anatase TiO2(001) hydroxylated to 4.7 terminal OH groups/nm², surface Ti atom (bonded to 5 O, and to O of the adsorbate; 1.4 Å below the adsorbate-free surface's top heavy atom) beside the adsorbed product of the step O-TiF3* + H2O → O-TiF2(OH)* + HF (earlier: TiF4 binds at O-H and loses F as HF), surface coverage 0.78 nm⁻² by r2SCAN+rVV10 (remark: the real surface's full reconstruction is left out; the product may have lower forms) => minimum Ti–O bond length 1.79 Å, longest Ti–O bond 2.06 Å, interatomic distance of the Ti-O bond (substrate to adsorbate) 2.07 Å